Computed values

Within HSE06 hybrid DFT, Y2SiTe (R-3m) is found to have a calculated band gap of 0.00 eV. tetragonal AgCuHgGeTe4 (I-4) was studied in HSE06 hybrid DFT (remark: without spin-orbit coupling), where its calculated band gap equals 0.28 eV. tetragonal HfZrTi2As2 (I4mm) was studied in r2SCAN meta-GGA, where its calculated band gap equals 0.00 eV. monoclinic ZrS3 (P21/m) was studied in HSE06+D3, where its calculated band gap equals 1.88 eV. Experimentally, it has an optical gap of 2.17 eV (monoclinic, single crystal, optical transmission). Within HSEsol, wolframite InNbO4 is found to have a calculated band gap of 4.90 eV. Within r2SCAN meta-GGA, tetragonal Zr2N (I41/amd) is found to have a calculated band gap of 0.00 eV. orthorhombic InSbS3 (Cmc21) was studied in HSE06 hybrid DFT, where its calculated band gap equals 1.09 eV. Within evGW0, orthorhombic Rb2Pt(CN)4 (Imma) is found to have a calculated band gap of 4.75 eV. cubic LaMn3Rh4O12 (Im-3) was studied in HSE06 hybrid DFT, where its calculated band gap equals 2.44 eV. Within HSE06 hybrid DFT, Sr3Al2As4 (C2/c) is found to have a calculated band gap of 1.78 eV. Rh3TlPbSe2 (R-3m) was studied in r2SCAN+rVV10, where its calculated band gap equals 0.00 eV. Within HSE06 hybrid DFT, LiNbWO6 (P-421m) is found to have a calculated band gap of 3.90 eV. monoclinic Ac5Pd2O12 (C2/m) was studied in r2SCAN meta-GGA, where its calculated band gap equals 0.00 eV. trigonal YIr2O6 (P-31m) was studied in HSE06 hybrid DFT, where its calculated band gap equals 0.81 eV. Within DD-RSH-CAM with spin-orbit coupling, rosiaite-type CaSb2O6 is found to have a calculated band gap of 6.72 eV. When it is measured, the band gap is 3.6 eV (layered structure). Within HSE06 hybrid DFT, monoclinic Ga4Se3S (Cm) is found to have a calculated band gap of 2.00 eV.